Calculations on UVB4 (Cmmm) with DFT-r2SCAN yield a maximum local magnetic moment of 1.46 μ_B, a volume magnetization μ0M of 0.00 T, an abs(P(EF)) of 0.0 % and an energy gain of the FM state over the most stable alternative spin configuration of -80 meV per magnetic atom.
Calculations on RuAs2Te (P-1, no. 2) with DFT-HSE06 yield a calculated minimum direct band gap of 0.50 eV.
With DFT-r2SCAN, we obtain for CaCu3Ir4O12 (Im-3) a calculated band gap Eg of 0.00 eV.
Calculations on (C2H7N)(C2N2S4) (P1) with r2SCAN+D4 yield a cell volume per atom of 14.2 Å^3/atom.
With DFT (LDA), we obtain for Na2H(BH4) (Pmc21, no. 26) a mass density of 1.23 g/cm^3.
Calculations on Tl2La2Ti3O10 (I4/mmm, no. 139) with DFT-r2SCAN yield a mass density of 6.96 g/cm^3, an energy relative to the most stable decomposition products of 10 meV/atom and a cohesive energy (E_coh) of 6.28 eV atom⁻¹.
With DFT-r2SCAN, we obtain for LuIr (Fm-3m, no. 225) a total magnetic moment per atom of 0.00 μB per atom.
With r2SCAN+rVV10, we obtain for RbRh(SO4)2 (C2/m, no. 12) a ΔEf of -1.53 eV atom⁻¹.